First-principles data

Q: What does r²SCAN give for TiSn2V2S6 (C2/m)?
A: The B0 is 56 GPa.

Q: What does r²SCAN give for Pb5(PO4)3I (P63/m)?
A: The electron mass m* in the basal (ab) plane is 0.63 m_e and the electron effective mass me* along the c direction is 0.46 m_e.

Q: What does r²SCAN give for Cu2TiGa (F-43m)?
A: The ε1 at 633 nm is 3.4 and the dielectric loss factor ε″ at 633 nm wavelength is 12.

Task: estimate the HSE06 result for Ba4SbAsO (I4mm).
Answer: calculated VBM–CBM gap 1.2 eV